Ta2V3W in R-3m, rhombohedral, +2% isotropic strain within the (11-20) plane | DFT-HSE06 | calculated bandgap: 0.00 eV